DFT results

Sc4YCaO8 (P21/m, no. 11) by r2SCAN meta-GGA → energy of formation -3.65 eV per atom